Calculated properties

[rev-vdW-DF2] transition state for diffusion of F into the Ni-terminated δ-Ni2Si(100) surface, axes b < a < c, the most weakly bound atom of an adsorbed layer of 5.7 F atoms/nm² (3 per cell), with the others left on the surface, between its most stable site on the surface and that up to 2.15 Å deep (remark: the saddle leads to a state with another adatom moved): F local-mode frequency, lower of two normal to the migration path, host frozen = 169 cm-1, frozen-host vibration frequency of the fluorine atom for the harder of its two modes transverse to the path = 215 cm-1
[DFT-r2SCAN] one additional F atom incorporated in an amorphous Hf41Si11N48 matrix, in one cell, at the most stable site, with nearby atoms Hf 2.10, Hf 2.15, N 2.67 Å away (remark: a learned potential made the glass): ω_min of the three F vibrational modes in the frozen-host approximation = 148 cm-1, frequency of the second-lowest of the three fluorine vibrational modes with the host held fixed = 242 cm-1, highest of the three F vibrational frequencies with host atoms fixed = 477 cm-1
[DFT-r2SCAN] one additional F atom incorporated in an amorphous Ti47N33O20 matrix, in one cell, at the most stable site, with nearby atoms Ti 1.95, Ti 2.02, O 2.51 Å away (remark: a most stable site has a host atom moved to another place, and a lower one may have been missed; a learned potential made the glass): ω_min of the three F vibrational modes in the frozen-host approximation = 140 cm-1, frequency of the second-lowest of the three fluorine vibrational modes with the host held fixed = 394 cm-1, highest of the three F vibrational frequencies with host atoms fixed = 448 cm-1
[rev-vdW-DF2] subsurface interstitial F under the Al-terminated θ-CuAl2(001) surface, 1.4 F atoms/nm², most stable site 2.15 to 5 Å deep: F vib. freq. (fixed host, min. of 3 modes) = 135 cm-1, vibrational wavenumber of F in the frozen host (intermediate mode of three) = 204 cm-1, highest of the three vibrational frequencies of F (host atoms fixed) = 511 cm-1
[rev-vdW-DF2] chemisorbed F on the Si-terminated (112) facet of tetragonal MoSi2, 8 F adatoms per cell (9.7 nm⁻²), the most weakly bound one in its preferred site while the rest remain adsorbed: F vib. freq. (fixed host, min. of 3 modes) = 111 cm-1, vibrational wavenumber of F in the frozen host (intermediate mode of three) = 208 cm-1, highest of the three vibrational frequencies of F (host atoms fixed) = 662 cm-1
[rev-vdW-DF2] F at a subsurface interstitial site of Rh(100), least strongly bound atom of the F adlayer (10.4 nm⁻², 6 per cell), lowest-energy site at a depth of 2.15 to 4.3 Å, other adatoms remaining on the surface: F vib. freq. (fixed host, min. of 3 modes) = 430 cm-1, vibrational wavenumber of F in the frozen host (intermediate mode of three) = 438 cm-1, highest of the three vibrational frequencies of F (host atoms fixed) = 469 cm-1
[rev-vdW-DF2] transition state of fluorine in-diffusion at the aluminum-terminated NiAl(100) surface, F coverage 4.5 nm⁻² (3 per cell), least strongly bound atom between its lowest-energy surface and subsurface (depth ≤ 2.15 Å) sites, others stay on the surface (remark: the saddle leads to a state with another adatom moved): F local-mode frequency, lower of two normal to the migration path, host frozen = 188 cm-1, frozen-host vibration frequency of the fluorine atom for the harder of its two modes transverse to the path = 212 cm-1